Calculated properties

Compound; Case; Functional; Remark; Forward barrier on the proposed reaction coordinate, measured from the reactants adsorbed apart from each other [eV]
step in which adsorbed PtF6 and adsorbed Zn react to give adsorbed PtF5 and adsorbed ZnF on Pt(111); -; RPBE//rev-vdW-DF2; "a lower minimum lies just before the saddle; no saddle was found on the path; the top lies below the separated reactants or products"; -0.28
the reaction Si3H8* + Br* → SiH3SiH2SiH2* + HBr* on Sc/Si-terminated ScSi(010) (axes c < a < b); -; RPBE//rev-vdW-DF2; no saddle, and the path may rise further; 2.94
reaction RhCl(CO)2* + Al* → Rh(CO)2* + AlCl* on Al/Rh-terminated RhAl(110) precovered with 15.8 Al per nm²; 1.01 nm² cell; RPBE//rev-vdW-DF2; "the surface itself rearranges; a bond is so stretched that an adsorbate may be little more than its pieces; an adsorbed state may be short-lived; it may split as it lands; no saddle, as the path falls straight to the products; the top lies below the separated reactants or products"; -0.15
the reaction RhCl(PF3)2* + BH2* → Rh(PF3)2* + BH2Cl* on Rh(211); -; rev-vdW-DF2; "this method missed its lab check; a bond is so stretched that an adsorbate may be little more than its pieces; the barrier may be far too high, as the path may not begin at the reactant's lowest pose; the path may not begin at the reactant's pose; no saddle, as the path falls straight to the products"; 0.79
elementary step AlI2* + NiCl2* → AlClI2* + NiCl* on Al-terminated Ni2Al3(10-11); -; r²SCAN+rVV10//rev-vdW-DF2; "the same calculation in rev-vdW-DF2 missed its lab check; close to its periodic image, so may depend on the cell's size; the barrier may be far too high, as the top wasn't joined to the reactant; no saddle, as the path falls straight to the products"; 0.52
NH3* + I* → NH2* + HI* on Al-terminated NiAl(100); -; optB88-vdW//rev-vdW-DF2; "the same calculation in rev-vdW-DF2 missed its lab check; no saddle, and the path may rise further"; 1.95